Simulation summary

Crystal; Case; Method; Remark; Result
neutral Cl atom interacting with a neutral Hf atom in vacuum; lowest electronic state found, classical scattering by the repulsive part of the potential, by centre-of-mass energy; scalar-relativistic LDA; not checked against measurements; "transport cross section at 100 eV 4.08 Å²; transport cross section at 300 eV 2.51 Å²; transport cross section at 1000 eV 1.33 Å²; transport cross section at 3000 eV 0.691 Å²"
an isolated pair of neutral Zr and Xe atoms; lowest electronic state found, classical scattering by the repulsive part of the potential, by centre-of-mass energy; scalar-relativistic LDA; not checked against measurements; "transport cross section at 100 eV 5.87 Å²; transport cross section at 300 eV 3.59 Å²; transport cross section at 1000 eV 1.92 Å²; transport cross section at 3000 eV 1.03 Å²"
neutral N atom interacting with a neutral Re atom in vacuum; lowest electronic state found, classical scattering by the repulsive part of the potential, by centre-of-mass energy; scalar-relativistic MP2; not checked against measurements; "transport cross section at 100 eV 2.63 Å²; transport cross section at 300 eV 1.66 Å²; transport cross section at 1000 eV 0.861 Å²; transport cross section at 3000 eV 0.413 Å²"
an isolated pair of neutral S and Ar atoms; lowest electronic state found, classical scattering by the repulsive part of the potential, by centre-of-mass energy; scalar-relativistic ωB97M-V; not checked against measurements; "transport cross section at 100 eV 3.36 Å²; transport cross section at 300 eV 1.93 Å²; transport cross section at 1000 eV 0.828 Å²; transport cross section at 3000 eV 0.355 Å²"
neutral H atom interacting with a neutral S atom in vacuum; lowest electronic state found, classical scattering by the repulsive part of the potential, by centre-of-mass energy; scalar-relativistic CCSD(T); not checked against measurements; "transport cross section at 100 eV 0.737 Å²; transport cross section at 300 eV 0.285 Å²; transport cross section at 1000 eV 0.0786 Å²; transport cross section at 3000 eV 0.0201 Å²"
neutral N atom interacting with a neutral Ta atom in vacuum; lowest electronic state found, classical scattering by the repulsive part of the potential, by centre-of-mass energy; scalar-relativistic r2SCAN; not checked against measurements; "transport cross section at 100 eV 2.63 Å²; transport cross section at 300 eV 1.65 Å²; transport cross section at 1000 eV 0.848 Å²; transport cross section at 3000 eV 0.406 Å²"
an isolated pair of neutral C and Pd atoms; lowest electronic state found, classical scattering by the repulsive part of the potential, by centre-of-mass energy; scalar-relativistic LDA; not checked against measurements; "transport cross section at 100 eV 2.30 Å²; transport cross section at 300 eV 1.43 Å²; transport cross section at 1000 eV 0.704 Å²; transport cross section at 3000 eV 0.310 Å²"
neutral O atom interacting with a neutral Pb atom in vacuum; lowest electronic state found, classical scattering by the repulsive part of the potential, by centre-of-mass energy; scalar-relativistic CCSD(T); not checked against measurements; "transport cross section at 100 eV 3.36 Å²; transport cross section at 300 eV 2.03 Å²; transport cross section at 1000 eV 1.03 Å²"
neutral Si atom interacting with a neutral Sb atom in vacuum; lowest electronic state found, classical scattering by the repulsive part of the potential, by centre-of-mass energy; scalar-relativistic PBE0; "not checked against measurements; the basis may hold a barely bound electron too tightly"; transport cross section at 3000 eV 0.591 Å²
neutral K atom interacting with a neutral Sr atom in vacuum; lowest electronic state found, classical scattering by the repulsive part of the potential, by centre-of-mass energy; scalar-relativistic ωB97M-V; not checked against measurements; "transport cross section at 100 eV 4.57 Å²; transport cross section at 300 eV 2.59 Å²; transport cross section at 1000 eV 1.24 Å²; transport cross section at 3000 eV 0.592 Å²"
neutral Mo atom interacting with a neutral La atom in vacuum; lowest electronic state found, classical scattering by the repulsive part of the potential, by centre-of-mass energy; scalar-relativistic PBE0; not checked against measurements; "transport cross section at 100 eV 5.20 Å²; transport cross section at 300 eV 3.45 Å²; transport cross section at 1000 eV 1.95 Å²; transport cross section at 3000 eV 1.06 Å²"
neutral C atom interacting with a neutral Ne atom in vacuum; lowest electronic state found, classical scattering by the repulsive part of the potential, by centre-of-mass energy; scalar-relativistic CCSD(T); not checked against measurements; "transport cross section at 100 eV 1.35 Å²; transport cross section at 300 eV 0.720 Å²; transport cross section at 1000 eV 0.288 Å²; transport cross section at 3000 eV 0.0954 Å²"